First-principles data

zirconium titanium telluride (ZrTi$_{2}$Te$_{6}$) (P$\bar{3}$1m, No. 162), In$_{Ti}$, 1 in 6 / r2SCAN+rVV10 / unit-cell parameter a: 6.778 Å / unit-cell edge length c: 6.651 Å / mean distance between the dopant and its 6 nearest neighbours: 2.948 Å / volume change per atom: 2.533 %